formula  space group  system  method  remark  result
CSe2  R-3c  at 1 GPa  HSE06+D3  -  average volume per atom 29 Å^3/atom
orthorhombic Na3VSe4  Immm  -  BEEF-vdW  doubtful: it includes the strain energy of another functional's geometry  ΔH_f -0.8 eV atom⁻¹